First-principles data

At the MS-PBEl level, ZrTa2MoSi2 (No. 42) shows a mean density of states in a window of roughly ±0.4 eV centred on E_F of 0.664 states/eV per atom.